Computed values

Rb3La3NpS8 [R-3m] | r²SCAN+rVV10 | DOS effective mass m_d* of the conduction band: 7.6 mₑ | effective conduction band density of states (300 K): 5.2e+20 cm⁻³ | E(next same-spin CB) − E(lowest CB): 0.00 eV | hole effective mass m_p*: 12 mₑ | valence-band density-of-states effective mass: 6.5 mₑ | effective density of states in the valence band at 300 K: 4.2e+20 cm⁻³